First-principles data

[PBEsol + a Boltzmann size-effect model] orthorhombic LaPd in #63, monocrystalline, zero surface specularity, mean over crystallographic orientations (remark: not checked against measurements; its bulk resistivity comes from a calculation that missed its lab check): thin-film resistivity at 295 K and 5 nm thickness = 33.7 micro-ohm cm, thin-film resistivity at 295 K and 10 nm thickness = 27.2 micro-ohm cm, thin-film resistivity at 295 K and 20 nm thickness = 23.9 micro-ohm cm, thin-film resistivity at 295 K and 50 nm thickness = 22.1 micro-ohm cm
[r2SCAN + a Boltzmann size-effect model] ScCu2Si2 in I4/mmm, (111) top surface, current in that plane and perpendicular to [1-10], single crystal with fully diffuse surfaces (remark: not checked against measurements; its bulk resistivity comes from a calculation that missed its lab check): thin-film resistivity at 295 K and 5 nm thickness = 26.5 micro-ohm cm, thin-film resistivity at 295 K and 10 nm thickness = 19.1 micro-ohm cm, thin-film resistivity at 295 K and 20 nm thickness = 14.9 micro-ohm cm
[r2SCAN + a Boltzmann size-effect model] tetragonal dihafnium silicide (Hf2Si) in #140, single-crystalline, (100) top surface, I ∥ [001], specularity parameter p = 0 at all surfaces (remark: not checked against measurements; its bulk resistivity comes from a calculation that missed its lab check): thin-film resistivity at 295 K and 5 nm thickness = 20.5 micro-ohm cm, thin-film resistivity at 295 K and 10 nm thickness = 16.9 micro-ohm cm, thin-film resistivity at 295 K and 20 nm thickness = 15.0 micro-ohm cm
[r2SCAN + a Boltzmann size-effect model] Ta3B2 in P4/mbm, (100) top surface, current in that plane and perpendicular to [001], single crystal with fully diffuse surfaces (remark: not checked against measurements; its bulk resistivity comes from a calculation that missed its lab check): thin-film resistivity at 295 K and 5 nm thickness = 27.8 micro-ohm cm, thin-film resistivity at 295 K and 10 nm thickness = 20.1 micro-ohm cm, thin-film resistivity at 295 K and 20 nm thickness = 15.6 micro-ohm cm
[r2SCAN + a Boltzmann size-effect model] Au3In in Pmmn, (011) top surface, current in that plane and perpendicular to [100], single crystal with fully diffuse surfaces, with the a axis shorter than b (remark: not checked against measurements; its bulk resistivity comes from a calculation that missed its lab check): thin-film resistivity at 295 K and 5 nm thickness = 21.6 micro-ohm cm, thin-film resistivity at 295 K and 10 nm thickness = 16.9 micro-ohm cm, thin-film resistivity at 295 K and 20 nm thickness = 14.5 micro-ohm cm
[r2SCAN + a Boltzmann size-effect model] C54 titanium disilicide, (111) surface on top, current in-plane and orthogonal to [1-10], single-crystal, purely diffuse surfaces, axes labelled a shortest, c longest (remark: not checked against measurements; its bulk resistivity comes from a calculation that missed its lab check): thin-film resistivity at 295 K and 5 nm thickness = 24.1 micro-ohm cm, thin-film resistivity at 295 K and 10 nm thickness = 18.2 micro-ohm cm, thin-film resistivity at 295 K and 20 nm thickness = 14.8 micro-ohm cm
[r2SCAN + a Boltzmann size-effect model] epsilon-dititanium nitride in #136, (110)-oriented single crystal, current in the (110) plane at 90° to [001], completely diffuse boundary scattering at the surfaces (remark: not checked against measurements; its bulk resistivity comes from a calculation that missed its lab check): thin-film resistivity at 295 K and 5 nm thickness = 54.8 micro-ohm cm, thin-film resistivity at 295 K and 10 nm thickness = 46.2 micro-ohm cm, thin-film resistivity at 295 K and 20 nm thickness = 41.6 micro-ohm cm
[r2SCAN + a Boltzmann size-effect model] C15 TiCr2, (001)-oriented single crystal, current in the (001) plane at 90° to [110], completely diffuse boundary scattering at the surfaces (remark: not checked against measurements; its bulk resistivity comes from a calculation that missed its lab check): thin-film resistivity at 295 K and 5 nm thickness = 26.4 micro-ohm cm, thin-film resistivity at 295 K and 10 nm thickness = 20.7 micro-ohm cm, thin-film resistivity at 295 K and 20 nm thickness = 17.4 micro-ohm cm
[r2SCAN + a Boltzmann size-effect model] hexagonal close-packed magnesium metal, monocrystalline, zero surface specularity, mean over crystallographic orientations: thin-film resistivity at 295 K and 5 nm thickness = 13.2 micro-ohm cm, thin-film resistivity at 295 K and 10 nm thickness = 8.99 micro-ohm cm, thin-film resistivity at 295 K and 20 nm thickness = 6.62 micro-ohm cm, thin-film resistivity at 295 K and 50 nm thickness = 5.06 micro-ohm cm
[r2SCAN + a Boltzmann size-effect model] Heusler MgNi2In in #225, (110)-oriented single crystal, current in the (110) plane at 90° to [1-10], completely diffuse boundary scattering at the surfaces (remark: not checked against measurements; its bulk resistivity comes from a calculation that missed its lab check): thin-film resistivity at 295 K and 5 nm thickness = 12.8 micro-ohm cm, thin-film resistivity at 295 K and 10 nm thickness = 10.1 micro-ohm cm, thin-film resistivity at 295 K and 20 nm thickness = 8.43 micro-ohm cm
[RPBE + a Boltzmann size-effect model] Heusler LiAg2In in Fm-3m, averaged over orientations, single crystal with fully diffuse surfaces (remark: not checked against measurements; its bulk resistivity comes from a calculation that missed its lab check): thin-film resistivity at 295 K and 5 nm thickness = 18.3 micro-ohm cm, thin-film resistivity at 295 K and 10 nm thickness = 13.7 micro-ohm cm, thin-film resistivity at 295 K and 20 nm thickness = 11.3 micro-ohm cm, thin-film resistivity at 295 K and 50 nm thickness = 9.80 micro-ohm cm
[r2SCAN + a Boltzmann size-effect model] tetragonal CaZn2Al2 in #139, (111)-oriented single crystal, current in the (111) plane at 90° to [1-10], completely diffuse boundary scattering at the surfaces (remark: not checked against measurements; its bulk resistivity comes from a calculation that missed its lab check): thin-film resistivity at 295 K and 5 nm thickness = 21.5 micro-ohm cm, thin-film resistivity at 295 K and 10 nm thickness = 16.0 micro-ohm cm, thin-film resistivity at 295 K and 20 nm thickness = 13.1 micro-ohm cm